Computed values

tetragonal Al5FeHf in P4/mmm by r2SCAN, with independent particles => film's extinction coefficient k at 193 nm 2.61, film's refractive index n at 193 nm 1.29